Simulation summary

formula  space group  case  functional  remark  result
BiGaTe3  C2/m  -  r2SCAN  -  cell volume per atom 31.1 Å³ per atom
GePtS<sub>2</sub>Se<sub>2</sub>  -  Cl replacing Se (Cl<sub>Se</sub>) in a sheet, 1 of 12 replaced  PBE  doubtful: it includes the strain energy of another functional's geometry  ΔE<sub>sub</sub> 0.10 eV
ullmannite (NiSbS)  -  Cl replacing S (Cl<sub>S</sub>), 1 of 8 replaced  PET-MAD-S 1.6 (machine-learned potential)  -  ΔE<sub>sub</sub> 0.39 eV
FePdSi<sub>2</sub>  P2<sub>1</sub>, no. 4  (001) slab, 18.7 Å thick film  r2SCAN  doubtful: it includes the strain energy of another functional's geometry  surface energy per unit area 1.68 J m⁻²